First-principles data

Crystal; System; Functional; Remark; Oxygen-17 quadrupolar coupling C_Q [MHz]
low-density non-crystalline InGaZnO₄ (mass density 5.24 g/cm³); "O atom (bonded to 1 In, 1 Ga and 1 Zn; 2.15 Å from the defect) at interstitial H (charge -1; as a hydroxyl; nearest metals In at 2.5 Å, In at 2.7 Å, Zn at 2.8 Å, In at 2.8 Å and In at 3.1 Å)"; HSE06 on r2SCAN geometries; "such values missed their lab check; a learned potential made the glass; metals trap two of the electrons, and in HSE06 such forms are almost never as stable as charge +1; includes a lasting rearrangement of the glass"; 5.19